Simulation summary

According to r²SCAN, an O atom (bonded to 2 In and 2 Zn at 1.98 to 2.25 Å) in amorphous InGaZnO4 (cooled at 270 K/ps) (defect-free, quenched sample 6) (remark: such values missed their lab check; a learned potential made the glass) has a ¹⁷O quadrupole coupling constant (C_Q) of -2.41 MHz and an asymmetry η_Q of the quadrupole coupling tensor of 0.77.